intermediate of the gas-phase reaction Si(OCH3)3(CH2CH2CH3) + cyclo[NHSiH2NHSiH2] → Si(OCH3)2(CH2CH2CH3)(NHSiH2NHSiH2OCH3), singlet, with both the old and the new bonds; second reactant: a molecular model of a silazane ring of two Si; surface modeled: silicon nitride
functional: ωB97X-D3(BJ)
silicon–oxygen distance for the bond that the reaction forms: 1.79 Å
Mayer bond order of the Si–O bond formed in the reaction: 0.70

bare TiN(100), C atom (bonded to 3 H and N; one of 8 alike) of intact adsorbed Hf(NMe2)4, coverage 0.86 per nm²
functional: RPBE ΔSCF on r2SCAN+rVV10 geometries
remark: not checked against measurements; the hole is probably overscreened in this small cell
core-level C 1s binding-energy shift (relative to C bonded to 3 H and N in gaseous Hf(NMe2)4, a mean over 8 such atoms, after adding the adsorbate-free surface's work function): -1.67 eV

HfF₄(-111), reaction Hf(acac)* + 3 F* → Hf vacancy + HfF3(acac)(g) at a top Hf atom (originally bonded to 6 F), 1.78 nm² cell
functional: r2SCAN+rVV10
remark: not checked against measurements
etch product desorption energy: 3.53 eV

amorphous phase of InGaZnO₄ (3 K/ps quench), Ga atom (bonded to 4 O; 3.53 Å from the defect) at an O vacancy holding one H (charge -1; as H on metal; the missing O was bonded to 2 In and 2 Zn; nearest metals In at 1.7 Å, Zn at 1.9 Å, In at 2.1 Å, Zn at 2.4 Å and Ga at 3.4 Å)
functional: HSE06 on r2SCAN geometries
remark: such values missed their lab check; a learned potential made the glass; it may ionize in a larger cell; metals trap two of the electrons, and in HSE06 such forms are almost never as stable as charge +1; the sign means little, as η is near 1
⁷¹Ga quadrupole coupling C_Q (eQV_zz/h): -31.6 MHz

Mo₃Al [Pm-3n], C trapped at a vacancy of Mo, C next to 4 Mo and 2 Al, including the vacancy's formation, C taken from CH4 with release of H2, removed Mo referred to the pure element
functional: RPBE on rescaled r2SCAN geometries
remark: not checked against measurements
dissolution energy neglecting zero-point vibrations: 5.30 eV
zero-point-corrected dissolution energy (zero-point term from r²SCAN): 4.72 eV

atomic O on the Ni-terminated δ-Ni2Si(100) surface, axes b < a < c, 1.9 O atoms/nm², most stable site
functional: RPBE on rescaled rev-vdW-DF2 geometries
remark: the same calculation in rev-vdW-DF2 missed its lab check on pure metals; the clean slab may be magnetic
energy of adsorption per O atom from H₂O gas with release of H₂ gas (negative for an exothermic process): -0.03 eV

CuCl₂(001), reaction Cu(SCH3)2* → Cu vacancy + Cu(SCH3)2(g) at a top Cu atom (originally bonded to 4 Cl), 1.67 nm² cell
functional: HSE06-D3(BJ)//r2SCAN+rVV10
remark: not checked against measurements; a lower magnetic state may exist; its electronic state is in doubt
etch product desorption energy: 4.30 eV

SiO₂ on Si₀.₇₅Ge₀.₂₅(001) with the in-plane lattice parameter of the Si₀.₇₅Ge₀.₂₅ fixed to that of Si, Si dangling bond (backed by two Si and one Ge, a model of the Pb1 centre) near the interface, 1.0 Å into the Si0.75Ge0.25 from interface 1, total charge 0, reaction: Si-H + NH3 → Si-NH2 + H2
functional: r2SCAN + transition-state theory with a kT/h prefactor
remark: one path at one site in one model; the bonds that change differ from those named; an end point may not be fully relaxed; not checked against measurements
log10(k_f/s⁻¹) with zero-point energy correction at 125 °C: -10.6
log10(k_f/s⁻¹) with zero-point energy correction at 400 °C: -0.7
log10 of the backward rate constant in s⁻¹, including ZPE correction, at 125 °C: -10.5
log10 of the backward rate constant in s⁻¹, including ZPE correction, at 400 °C: -0.7

sapphire (alumina), Mg_Al-C_Al complex, charge +3, spin 3/2, about C1 symmetry, nucleus: O with 3 Al at 1.86 to 2.00 Å, 2.77 Å from the atom with the most spin
functional: r2SCAN on HSE06 geometries
remark: the ground state is unsure; in a test radical the isotropic part was over 25% off the all-electron value
isotropic hyperfine interaction with the oxygen-17 nucleus: -29.2 MHz
¹⁷O anisotropic HFCC A_aniso (A∥ = A_iso + 2A_aniso): -33.2 MHz

gaseous tin tetrabromide (SnBr4), Sn atom (bonded to 4 Br), isolated molecule
functional: all-electron r2SCAN ΔSCF on r2SCAN+rVV10 geometries
core-level Sn 3d5/2 binding-energy shift (relative to Sn bonded to 4 C in gaseous SnMe4): 3.20 eV

aminated monoclinic HfO2(001), with 3.8 bridging NH2 and 3.8 bridging OH per nm², surface N atom (bonded to 2 H, and to C of the adsorbate; donating an H bond to O; 1.7 Å above the adsorbate-free surface's top heavy atom) beside reacted W(CO)6 (turned into C6H2NO6W (with NH2 from the slab, on Hf)), coverage 0.95 per nm²
functional: r2SCAN ΔSCF on r2SCAN+rVV10 geometries
remark: its lab check passed, but had no case like this; the surface is metastable, as it has a lower form; other products may be lower
N 1s BE (vs. E_vac of the adsorbate-free surface, one-point calibration to experiment): 404.30 eV

TiSi₂O₆ (amorphous), reaction Ti-O + NH3 → Ti-NH2 + H-O of one molecule with one Ti-O bond, at one 1.82 Å bond picked for a low transition state, with the attacked Ti bonded to 4 O, and the leaving O to 2 Ti at an angle of 131° to the bond
functional: r2SCAN on r2SCAN+rVV10 geometries
remark: barely checked against measurements; a learned potential made the glass; other bonds change too; probably about 0.2 eV too low, to judge by coupled cluster on molecules; the search is unsure in glasses with a metal; a higher saddle may lie on the way
ΔE‡ (relative to the separated gas molecule and glass): 0.28 eV
energy barrier relative to the most stable pre-reaction complex at the bond: 1.01 eV

reaction CH₃CH(CH₃)OH* → CH₃C(CH₃)OH* + H* on Ru(0001) precovered with 0.6 p-cymene per nm², 1.59 nm² cell, cymene: p-cymene
functional: harmonic transition-state theory on RPBE//rev-vdW-DF2
remark: any barrier to entering the layer is left out; may be too fast, as any rise to the separated fragments isn't counted
log10 of the reactive sticking probability at 300 °C, assuming no blocking by the layer: -14.8

β-gallium oxide [C2/m], In_Ga-Fe_Ga complex, charge +1, spin 2, on the Ga site with 6 O at a mean 2.00 Å and the Ga site with 6 O at a mean 2.00 Å, about C1 symmetry, nucleus: Ga with 4 O at 1.82 to 1.89 Å, 3.39 Å from the atom with the most spin
functional: PBEsol on HSE06 geometries
remark: the ground state is unsure
C_Q(⁶⁹Ga): 22.4 MHz
Voronoi atomic spin population ρ: 0.007 electrons

copper (Cu) [Fm-3m], in shear on (111) along [1-10], other stresses relaxed
functional: r²SCAN
shortest Cu–Cu bond length at peak stress among bonds present in the unstrained crystal: 2.46 Å
maximum Cu-Cu distance at maximum stress among pairs that are neighbors at zero strain: 2.67 Å

rutile TiO2 [P42/mnm], Re on Ti's site, charge 0, spin 3/2, about D2h symmetry, nucleus: Ti with 6 O at 1.93 to 1.99 Å, 3.58 Å from the atom with the most spin, mean of 4 alike
functional: r2SCAN on HSE06 geometries
remark: not checked against measurements
⁴⁷Ti QCC: -18.7 MHz

m-zirconia, V_O-Cl_O complex, charge 0, spin 1/2, on the O site with 3 Zr at a mean 2.09 Å and the O site with 3 Zr at a mean 2.09 Å, about C1 symmetry, nucleus: Cl with 4 Zr at 2.42 to 3.11 Å and 2 O at 2.69 to 2.71 Å, part of the defect, 2.42 Å from the atom with the most spin
functional: PBEsol on HSE06 geometries
³⁵Cl nuclear quadrupole coupling constant e²qQ/h: 11.2 MHz
Voronoi atomic spin population ρ: 0.033 electrons

Si2N2O [Cmc21], Ge on Si's site, net spin 0 μB at charge 0 and 1 μB at charge -1
functional: DD-r2SCAN
remark: one charge is never the lowest (negative U)
generalized coordinate change ΔQ, charge states 0/-1: 3.83 amu^½ Å
largest shift in atomic position between the relaxed 0 and -1 charge states: 0.58 Å

(Zn, O)-codoped zb-Al₀.₆₇Sc₀.₃₃N (Zn on 2.08% of cation sites, O on 2.08% of anion sites), stress-free, one quasi-random Al31Sc16ZnN47O cell
functional: HSE06 on r2SCAN+rVV10 geometries
remark: this method missed its lab check
calculated bandgap energy (counting any defect levels): 3.87 eV

antipolar orthorhombic (Pbca) HfO₂ doped with 6.25 cat.% Nd, charge-compensated by oxygen vacancies on 1.56% of the O sites, clamped to the polar phase's (111) plane at +2% biaxial strain, in its own lowest orientation, one quasi-random Hf30Nd2O63 cell
functional: HSE06 on r2SCAN+rVV10 geometries
remark: not checked against measurements; 4f levels left out
highest occupied level relative to that of the polar Pca2_1 film, aligned at the anions: -0.09 eV
conduction band minimum relative to that of the polar Pca21 film (aligned at the anions): 0.75 eV

silicon nitride wet-etch step in which aqueous HF with H₃PO₄ breaks the Si-N bond of the model cluster Si(NHSiH₃)(NH₂)₂-NHSiH₃, 3 further explicit waters, etchant at 1 mol/L, its parts already together, associative path
functional: ωB97M-V/C-PCM//B3LYP-D4
remark: this method missed its lab check; probably overstates the barrier, as another protonated group would leave first; ωB97M-V's Si-N barriers are far below those from measured etch rates
Δ‡G at 25 °C (greatest increase from the reactants or any preceding local minimum): 34.3 kJ mol⁻¹
lg(k/s⁻¹) per bond from Eyring theory at 25 °C and c(preassociated etchant) = 1 mol/L: 6.8

cobalt (Co) [P6₃/mmc], in tension along [2-1-10], other stresses relaxed
functional: GGA-PBEsol
remark: this method missed its lab check; the functionals may not fail in the same way
ideal tensile strength σ_ideal at the first Cauchy stress maximum: 13.3 GPa
ratio of theoretical strength to Young's modulus (σ_th/E): 0.042

α-tellurium dioxide, Mn_Te
functional: DD-RSH-CAM
shortest Mn–O bond length, q = 0: 1.73 Å
magnitude of the Mn displacement from its lattice site for defect charge 0: 0.33 Å
shortest Mn–O bond length, q = -1: 1.85 Å
magnitude of the Mn displacement from its lattice site for defect charge -1: 0.42 Å
shortest Mn–O bond length, q = -2: 2.02 Å
magnitude of the Mn displacement from its lattice site for defect charge -2: 0.12 Å

ZrCl₄/α-cristobalite SiO₂(101) with 4.9 OCH₃ nm⁻², coverage 0.61 per nm², intact
functional: r2SCAN+rVV10
remark: distant slab atoms move, so it may depend on the cell's size
min. d(Zr–O), adsorbate Zr to surface O: 2.32 Å
largest Δr(Zr–Cl) upon adsorption: 0.095 Å

OH⁻ attack on a Sn(OH)₃-OSn(OH)₃ cluster representing SnO₂ with Sn–O bond rupture in aqueous medium, 4 further explicit waters, etchant at 1 mol/L, hydrolysis
functional: LC-ωPBE-D3(BJ)/SMD//B3LYP-D4
remark: this method missed its lab check; includes the metal's uptake of water; the metal may hold too few waters; forms with a further bridge, which can be much lower, were left out
Gibbs free energy of association of the separated reactants into the reactant complex at 25 °C: -149.9 kJ mol⁻¹
ΔG_TS relative to the free reactants for Sn–O bond scission at 25 °C: -106.3 kJ mol⁻¹
ΔG of the product complex vs. separated reactants (25 °C): -131.3 kJ mol⁻¹

dissociation of adsorbed SiH₃Cl into adsorbed SiH₂Cl and H on PF₃-precovered Ni/Si-terminated NiSi(111) (2.6 PF₃/nm²), 1.16 nm² cell
functional: harmonic transition-state theory on r2SCAN+rVV10//rev-vdW-DF2
remark: the same calculation in rev-vdW-DF2 missed its lab check on clean surfaces' barriers
log10(k_rev/s⁻¹) at 300 °C, per site at unit coverages: -4.8
log10 of the reactive sticking probability at 300 °C, assuming no blocking by the layer: -4.0

unpassivated Nb(110) surface, reaction WF6 → WF5* + F* (dissociative adsorption), 1.23 nm² cell
functional: RPBE//r2SCAN+rVV10
remark: not checked against measurements
reaction energy at the most stable site found, from separated reactants to product: -2.33 eV

Ru2Al3 [I4/mmm], Rh migration by the vacancy mechanism, starting from Rh on Al's site and a vacancy of Al, whose lowest pair has Rh moved to Ru's site
functional: optB86b-vdW on r2SCAN geometries
remark: not checked against measurements; an upper bound; activation energies built on it missed their lab check
migration energy in the (001) plane: 1.34 eV
upper-bound activation energy for migration in three dimensions: 3.38 eV
highest saddle-point energy for solute jumps, relative to the most stable solute–vacancy pair: 1.28 eV

amorphous In-Ga oxide (In:Ga = 1:5), O atom (neighbours Ga at 1.88 Å (which has 5 O), Ga at 1.89 Å (5 O), Ga at 1.98 Å (4 O); 2.93 Å from the defect) at an O vacancy (charge 0; the missing O was bonded to 3 Ga; nearest metals Ga at 1.4 Å, Ga at 1.7 Å, Ga at 2.8 Å, Ga at 3.1 Å and Ga at 3.3 Å)
functional: HSE06 on r2SCAN geometries
remark: such values missed their lab check; a learned potential made the glass; includes a lasting rearrangement of the glass
electric quadrupole coupling constant C_Q of the O-17 nucleus: 4.03 MHz
EFG asymmetry parameter η: 0.46

hafnium carbide (HfC) [Fm-3m], vacancy-mediated Ge diffusion, on Hf's site, paired with a vacancy of Hf
functional: r²SCAN
remark: not checked against measurements
E_b(solute–vacancy), with E_b > 0 for attraction: 2.06 eV

fluorinated wurtzite ZnO(10-10), with 11.9 F per nm², F atom (bonded to 2 Zn of the surface) of reacted F2 (split into 2 × F (on Zn)), coverage 0.75 per nm²
functional: r2SCAN ΔSCF on r2SCAN+rVV10 geometries
remark: not checked against measurements; the surface is metastable, as it has a lower form; other products may be lower
F 1s BE shift (reference: F attached to F in F₂ vapor): -5.30 eV
fluorine 1s binding energy shift excluding final-state relaxation (measured from F bonded to one neighbouring F in F₂ vapour): -2.03 eV
final-state term of the F 1s CLS (ref. F bound to F in gas-phase F₂): -3.27 eV

β-Si₃N₄(0001) with NH₂ and NH coverages of 6.0 and 6.0 nm⁻², etch step (*N)2(*NH)Si(CF3) + HF(g) → (*N)2SiF(CF3) + *NH2 (HF breaking the Si-N back bond (to *NH)), 1.50 nm² cell
functional: HSE06-D3(BJ)//r2SCAN+rVV10
remark: the path runs on past a lower adduct
calculated thin-slab energy gap with the products still on the surface, taking surface states into account: 4.50 eV